Calculated properties

Crystal; System; Method; Remark; new O–Hf bond length in the product [Å]
amorphous HfF4; ligand transfer F* + Sn(acac)2 → acac* + SnF(acac), which hands acac to a top Hf atom (originally bonded to 6 F), 1.39 nm² cell; r²SCAN+rVV10; one site of one small amorphous model; 2.06